DFT results

Q: What does LDA give for Al2AsGa2Sb3 [Amm2] (remark: doubtful: it includes the strain energy of another functional's geometry)?
A: The total-energy difference E − E(ordered Fmm2) is -1.077 meV per atom.

Q: What does optB88-vdW give for MoS3TaTe [P3m1]?
A: The V/N is 21.0 Å³ per atom.